DFT results

cubic BN, Cd atom occupying a B lattice site (Cd_{B}), 1/27 substitution / PBEsol (remark: doubtful: the moment doesn't fit the electron count, so bands are partly filled on this k-mesh) / net spin moment of the cell 0.896 μB / largest spin moment on one atom 0.109 μB
double perovskite Ba2HoNbO6, Rb atom occupying a Ba lattice site (Rb_{Ba}), 1/8 substitution / PBEsol / lattice constant a 8.371 Å / mean distance from the doped site to its 12 nearest neighbours 3.036 Å / change in volume per atom -0.885 %
C14 HfMn2, Ti atom occupying a Hf lattice site (Ti_{Hf}), 1/12 substitution / PBEsol / density of states within about 0.4 eV of the Fermi level 1.317 states/eV per atom / net spin moment of the cell 0.000 μB / largest spin moment on one atom 0.000 μB
MgPd6Zn5 (space group Cmmm) / r2SCAN / density of states within about 0.4 eV of the Fermi level 0.247 states/eV per atom
Ag2HgSiOTe2Se (space group Cm) / HSE06 / density 6.013 g/cm³ / mean distance to the nearest neighbour 2.245 Å / lattice constant a 9.289 Å / lattice constant b 8.499 Å / lattice constant c 7.048 Å / β of the conventional cell 127.9 °
Rb2AgCoCl6 (space group P-3m1), (10-10) surface, 17.8 Å film / PBEsol+U (remark: doubtful: it includes the strain energy of another functional's geometry) / surface energy 0.11 J/m2
ZnAg11Nb4S16 (space group I-42m) / LDA (remark: doubtful) / largest spin moment on one atom 0.000 μB
Pb4SnSe2Te3 (space group Imm2) / PBEsol / energy of formation -0.40 eV/atom
SrClBr (space group P4/nmm), neutral native Br interstitial (Br_{i}), 24-site supercell, all Δμ = 0 relative to the elemental phases / PBEsol+D3(BJ) (remark: doubtful: it includes the strain energy of another functional's geometry) / defect formation energy 0.81 eV
AgCdAlTe3(010) (space group Cm), 6.6 Å thick layer / HSE06 / calculated band gap 1.88 eV
ScZrGe (space group P4/nmm) / r²SCAN+rVV10 / density of states within about 0.2 eV of the Fermi level 0.587 states/eV per atom
Pd4Au(001) (space group Immm), 6.9 Å thick layer / r2SCAN / surface energy 1.83 J/m2
AlB2-type MgB2, F atom occupying a B lattice site (F_{B}), 1/48 substitution / LDA (remark: doubtful: it includes the strain energy of another functional's geometry) / substitution energy -1.57 eV
A15 Mo3Ir, Sr atom occupying an Ir lattice site (Sr_{Ir}), 1/8 substitution / BEEF-vdW / density of states within about 0.4 eV of the Fermi level 1.126 states/eV per atom
BaRhIrSn2 (space group I-4m2), (100) surface, 6.7 Å film / LDA / work function 3.77 eV
TaW2Mo (space group P4mm), neutral Mo-on-W antisite (14-fold site), 32-atom cell, from the pure elements / HSE06 (remark: doubtful: it includes the strain energy of another functional's geometry) / defect formation energy -0.12 eV